We ran HSE06 on substitutional sodium on the magnesium site neighboring substitutional sodium on the magnesium site in MgO (charge -1, spin 1/2, about C2v symmetry, nucleus: Mg with 6 O at 2.03 to 2.12 Å, 2.05 Å from the atom with the most spin, mean of 2 alike) (remark: HSE06, which gave the structure, may spread the hole too far; the isotropic part lacks core polarization) and found that its isotropic ²⁵Mg hyperfine coupling a is 5.00 MHz and its axial ²⁵Mg hyperfine coupling b (A∥ = a + 2b) is -0.52 MHz.